r²SCAN predicts that KNb24C12O8 (P-3m1) has a mass per unit volume of 6.51 g cm⁻³, an energy above the convex hull of competing phases of 40 meV per atom, a cohesive energy of the solid of 7.18 eV per atom and a density of states at the Fermi energy of 0.28 per eV per atom.